{"compound": "HfSnSe2Te2", "space_group": "P2/m", "method": "RPBE", "calculated band gap [eV]": 0.0}